DFT results

formula  system  method  remark  result
Al(CH3)3Cl_ads on rhodium (100)  -  r2SCAN+rVV10//rev-vdW-DF2  the same calculation in rev-vdW-DF2 missed its lab check  formation energy relative to Al(s), CH4(g), HCl(g) and H2(g) -0.66 eV
cyclo[CCH2CH2CHCHCH2CH2CH] on O-precovered Ir(211) (3.7 O per nm²)  simulation cell of 1.09 nm² in the surface plane  rev-vdW-DF2  this method missed its lab check on clean surfaces  formation energy referenced to gas-phase CH4 and H2 6.36 eV; adsorption energy relative to that on the clean surface (positive = destabilized) 1.09 eV
Si on Hf's site near the interface of monoclinic HfO2(001) on amorphous SiO2  0.4 Å into the monoclinic HfO2 from interface 2, at a site bonded to 7 O, Fermi level at the VBM of monoclinic HfO2, against Si and hcp Hf  HISS  one site in one model; includes a wider rearrangement of the stack; not converged with the cell's size; a hybrid's energy for a metal is a doubtful reference; not checked against measurements  defect formation energy in charge state -2 14.98 eV
interstitial H near the interface of amorphous Al2O3 on ZnO(11-20)  1.8 Å into the amorphous Al2O3 from interface 1, bonded to 1 O at charge +1, bonded to 1 Al at charge -1, Fermi level at the VBM of ZnO, against H2 molecules  r2SCAN  one site in one model; not converged with the cell's size; not checked against measurements  defect formation energy in charge state +1 -2.14 eV
AlH(CH3)* on Al/Cu-terminated θ-CuAl2(101)  -  optB88-vdW//rev-vdW-DF2  the same calculation in rev-vdW-DF2 missed its lab check  formation energy relative to Al(s) and CH4(g) -0.01 eV
H_i near the SiO2/Si0.75Ge0.25(110) interface, Si0.75Ge0.25 strained to Si  0.3 Å into the Si0.75Ge0.25 from interface 1, bonded to 2 Si at charge +1, bonded to 1 Si at charge -1, Fermi level at the VBM of Si0.75Ge0.25, against H2 molecules  HISS  one site in one model; its rebonding leaves an atom further out short of a bond; not checked against measurements  defect formation energy in charge state 0 1.59 eV
extra O atom on CoAl(110) (Al/Co termination) at a pre-existing O coverage of 13.2 nm⁻²  simulation cell of 0.91 nm² in the surface plane  RPBE//rev-vdW-DF2  the same calculation in rev-vdW-DF2 missed its lab check on clean surfaces; the surface itself rearranges; the layer rearranges into a higher form than its reference, and a lower one may exist; an adsorbed state may be short-lived; may include a further rebuilding of the surface  formation energy referenced to gas-phase H2O and H2 1.11 eV; adsorption energy relative to that on the clean surface (positive = destabilized) 1.42 eV
zinc substituting for hafnium near the interface of amorphous HfO2 on amorphous InGa3Zn2O8  0.1 Å into the amorphous InGa3Zn2O8 from interface 1, at a site bonded to 6 O, Fermi level at the VBM of amorphous InGa3Zn2O8, against hcp Zn and hcp Hf  r2SCAN  one site in one model; includes a wider rearrangement of the stack; not converged with the cell's size; not checked against measurements  defect formation energy in charge state 0 8.95 eV; defect formation energy in charge state -1 9.58 eV
As vacancy close to the GaAs(110)/HfO2 interface  3.1 Å into the GaAs from interface 1, the upper (110) face of GaAs against HfO2, at a site bonded to 4 Ga, Fermi level at the VBM of GaAs, against grey As  HSE06  one site in one model; the defect moves or rebonds away from this site; not converged with the cell's size; not checked against measurements  defect formation energy in charge state -3 5.12 eV
O at an interstitial site in amorphous In-Ga-Zn oxide (In:Ga:Zn = 1:2:1 at. ratio)  site whose q = 0 optimized structure is a peroxide, cation distances 2.03 Å (Zn) and 2.17 Å (In) for one O, 2.18, 2.25 and 2.52 Å (all In) for the other, n-type limit with EF at the CBM, ½O2 reservoir  HSE06 (relaxed in HSE06)  a learned potential made the glass; not checked against measurements, and a related check on crystals missed; one site in one model; a lower form exists  formation energy in charge state -2 -2.23 eV
(CH3)3CNH on Al-terminated Al3Ta(110) with 17.2 preadsorbed Al atoms per nm²  simulation cell of 1.4 nm² in the surface plane  RPBE//rev-vdW-DF2  the same calculation in rev-vdW-DF2 missed its lab check on clean surfaces  ΔEf (vs. CH4(g), NH3(g), H2(g)) 2.83 eV; adsorption energy relative to that on the clean surface (positive = destabilized) 0.05 eV
cyclo[C(CH2CH3)(SiI2)CHCHCHCH] adsorbed on Co/Si-terminated CoSi2(110)  -  rev-vdW-DF2  this method missed its lab check; some starts fell apart, so it may be short-lived  formation energy referenced to gas-phase CH4, SiH4, HI and H2 3.34 eV
C2 on Al/Rh-terminated RhAl(110) with 15.8 preadsorbed Al atoms/nm²  simulation cell of 1.01 nm² in the surface plane  rev-vdW-DF2  this method missed its lab check on clean surfaces; the surface itself rearranges  formation energy referenced to gas-phase CH4 and H2 4.23 eV; adsorption energy relative to that on the clean surface (positive = destabilized) 0.49 eV
CHOH on PF3-precovered Ru(0001) (2.9 PF3/nm²)  simulation cell of 1.02 nm² in the surface plane  r2SCAN+rVV10//rev-vdW-DF2  the same calculation in rev-vdW-DF2 missed its lab check on clean surfaces; an adsorbed state may be short-lived  ΔEf (vs. CH4(g), H2O(g), H2(g)) 1.19 eV
O interstitial close to the Si(110)/SiO2 interface  3.2 Å into the amorphous SiO2 from interface 1, bonded to 2 Si at charge 0, bonded to 1 H + 1 Si at charge -2, Fermi level at the VBM of Si, against O2 molecules  r2SCAN  one site in one model; not checked against measurements  defect formation energy in charge state 0 -2.42 eV
zinc substituting for aluminum near the interface of amorphous Al2O3 on amorphous InGa3Zn2O8  0.2 Å into the amorphous InGa3Zn2O8 from interface 1, at a site bonded to 5 O, Fermi level at the VBM of amorphous InGa3Zn2O8, against hcp Zn and fcc Al  HISS  one site in one model; a hybrid's energy for a metal is a doubtful reference; not checked against measurements  defect formation energy in charge state +1 4.91 eV; defect formation energy in charge state 0 6.83 eV; defect formation energy in charge state -1 8.02 eV
near-interface V_N, SiO2 on the polar faces of Al0.25Ga0.75N  5.9 Å into the Al0.25Ga0.75N from interface 2, the N face, (000-1), of Al0.25Ga0.75N against SiO2, at a site bonded to 2 Al + 2 Ga, Fermi level at the VBM of Al0.25Ga0.75N, against N2 molecules  r2SCAN  one site in one model; not converged with the cell's size; an unsure charge correction; not checked against measurements  defect formation energy in charge state +3 1.40 eV; defect formation energy in charge state +2 1.94 eV
Ga vacancy point defect near the junction of GaN(0001) and Al0.25Ga0.75N lattice-coherent with it in the plane  4.2 Å into the GaN from interface 2, the N face, (000-1), of GaN against Al0.25Ga0.75N, at a site bonded to 4 N, Fermi level at the VBM of GaN, against α-Ga  HISS  one site in one model; a broken-symmetry spin state; a hybrid's energy for a metal is a doubtful reference; not checked against measurements  defect formation energy in charge state +1 6.70 eV
RuCl adsorbate on the Al/Ru-terminated RuAl(110) facet  -  RPBE//rev-vdW-DF2  the same calculation in rev-vdW-DF2 missed its lab check  formation energy with Ru(s), HCl(g) and H2(g) as reference states -0.04 eV
Al(C2H5)(EtCp) adsorbed on Al-terminated NiAl(100)  -  RPBE//rev-vdW-DF2  the same calculation in rev-vdW-DF2 missed its lab check; an adsorbate's ring lies on the surface, and has nearly left its metal; some starts fell apart, so it may be short-lived  formation energy with Al(s), CH4(g) and H2(g) as reference states 8.83 eV
O interstitial in low-density amorphous InGaZnO4 (4.75 g/cm³)  at a site where it rests at charge 0 as a peroxide ion, with O bonded to Ga at 1.90 Å, In at 2.28 Å, and O bonded to Zn at 2.15 Å, In at 2.25 Å, In at 2.26 Å, Fermi level at the conduction band minimum, against ½O2  HSE06  a learned potential made the glass; not checked against measurements, and a related check on crystals missed; one site in one model; includes a lasting rearrangement of the glass  formation energy in charge state -2 -1.77 eV
an O vacancy near the interface of nitrided SiO2 on 4H-SiC(11-20)  0.6 Å into the amorphous SiO2 from interface 1, at a site bonded to 2 Si, Fermi level at the VBM of 4H-SiC, against O2 molecules  HSE06  one site in one model; the defect moves or rebonds away from this site; not checked against measurements  defect formation energy in charge state -2 13.98 eV
O_i near a-Al2O3 on β-Ga2O3(-201)  0.7 Å into the β-Ga2O3 from interface 1, bonded to 1 Al + 1 Ga + 1 O at charge +1, bonded to 3 Al at charge -2, Fermi level at the VBM of β-Ga2O3, against O2 molecules  HSE06  one site in one model; the defect moves or rebonds away from this site; its depth differs with its charge; not checked against measurements  defect formation energy in charge state -1 5.22 eV; defect formation energy in charge state -2 8.07 eV
O vacancy holding one H in amorphous In-Si oxide (In:Si = 5:1)  site-averaged, EF at the CBM, relative to ½O2 and ½H2  HSE06  a learned potential made the glass; not checked against measurements; some of its traps are shallow in r2SCAN, and may ionise in a larger cell; at some sites another trap is over 1 eV lower  formation energy in charge state -1 4.90 eV